DFT results

- Ba2CaRuO6 (Fm-3m): MACE-MPA-0 (machine-learned potential) (remark: not the ground state) lowest optical phonon at the zone centre (negative if imaginary) -48.98 cm⁻¹
- tetragonal Na₂MgSnSe₄ (I4̄), point defect Li_Na (site 1 of 2), 1 out of 8: DD-PBE0 calculated widest gap near the Fermi level 3.175 eV, calculated gap between filled and empty levels 3.175 eV
- (101̄0)-oriented rhombohedral ScHf₂Rh₄Zn surface (R3̄m), thickness t = 5.2 Å: HSE12s calculated band gap 0.00 eV
- tetragonal HfCo₄As₂ (P4₂/mnm): PBEsol (remark: without LO-TO splitting) highest zone-center phonon 337 cm⁻¹
- orthorhombic TiGeO₄ (Pmmm), point defect Ga_Ti (site 1 of 2), 1 out of 8: PET-OMat-S (machine-learned potential) substitution energy 5.07 eV
- InGa₃, (100) surface slab, ~8 Å thick ({110} of the parent tetragonal lattice), outermost Ga replaced by Zn: AM05 (remark: doubtful) density of states within about 0.2 eV of the Fermi level 0.408 states/eV per atom
- tetragonal Sr₄Cu₄SOSe₂F₄ (I4mm): PBEsol (remark: doubtful) hole mass (harmonic mean over directions) 0.787 m_e
- Zr2TiRuN4 (P21/m), (100) surface, 10.2 Å film: r2SCAN density of states within about 0.2 eV of the Fermi level 0.302 states/eV per atom
- orthorhombic CuTa₂O₆ (copper(II) tantalate) (Imm2), (100) surface plane, thickness t = 8.5 Å: HSEsol electron affinity 5.32 eV
- monoclinic PdNiSn₄ (P2₁/c): PBEsol volume 20.7 Å³ per atom
- orthorhombic Au₈Ag₃Ga₂ (Cmmm), point defect V_Ag⁰ (12-fold site), 26-atom host supercell, chemical potentials taken from the elemental phases: PBEsol formation energy 0.65 eV
- tetragonal Ga₂SiSe (I4̄2d): r2SCAN bulk modulus 65 GPa
- Mn2Pd5Sb (Pbam), neutral Sb vacancy, 32-atom cell: HSE06 density of states within about 0.4 eV of the Fermi level 0.221 states/eV per atom, net spin moment of the cell 0.000 μB, largest spin moment on one atom 4.494 μB
- tetragonal SnGe₇ (P4̄m2), point defect Sn_Ge⁰ (site 1 of 4), Sn-rich environment, 32 atoms per supercell: WC (remark: doubtful: it includes the strain energy of another functional's geometry) formation energy 0.17 eV
- Ti4Ir27Rh (Cmmm): r2SCAN lattice constant a 10.87 Å, lattice constant b 10.88 Å, lattice constant c 7.690 Å
- TaNb3As2P2 (P1), Mo substituting for Nb (next to 2 As and 4 P), 1 in 9: PBEsol substitution energy 0.86 eV
- trigonal Mg₃IrZn₈ (P3m1), point defect Zn_Mg⁰ (next to 1 Ir, 3 Mg and 12 Zn), calculated in a cell of 36 atoms: r²SCAN+SOC density of states within about 0.4 eV of the Fermi level 0.261 states/eV per atom
- tetragonal RbK₂H₂F (I4/mmm): LDA (remark: doubtful: it includes the strain energy of another functional's geometry) formation energy -1.26 eV per atom
- (100)-oriented tetragonal Y₂Pt₂Bi surface (P4/mbm), thickness t = 15.8 Å: AM05 (remark: doubtful: it includes the strain energy of another functional's geometry) surface energy 1.37 J/m²
- tetragonal LaCoIrGe₂ (I4̄m2): r2SCAN lattice constant a 4.111 Å, lattice constant c 10.63 Å, density 9.901 g/cm³, mean distance to the nearest neighbour 2.577 Å, shortest distance between two atoms 2.417 Å
- trigonal TiTa₂Mo₆ (P3̄1m), point defect Ag_Mo, 1 out of 18: TM (remark: doubtful: it includes the strain energy of another functional's geometry) substitution energy 2.17 eV
- orthorhombic MgVO₃ (Cmcm), point defect Mn_V, 1 out of 8: r²SCAN+rVV10 (remark: doubtful: it includes the strain energy of another functional's geometry) substitution energy 3.38 eV
- (110)-oriented tetragonal HfZr₄Zn surface (P4/mmm), thickness t = 4.4 Å: optB88-vdW calculated band gap 0.00 eV
- (100)-oriented tetragonal Ca₂Au₂Zn surface (P4/mbm), thickness t = 3.7 Å: MS0 (remark: doubtful) density of states within about 0.2 eV of the Fermi level 0.499 states/eV per atom